Computed values

G₀W₀@r²SCAN run on monoclinic Ta16PbSr7O48 [Cm, monoclinic], start: r²SCAN, carriers: holes (remark: or more) finished: hole mass by G0W0, in the heaviest direction = 50 mₑ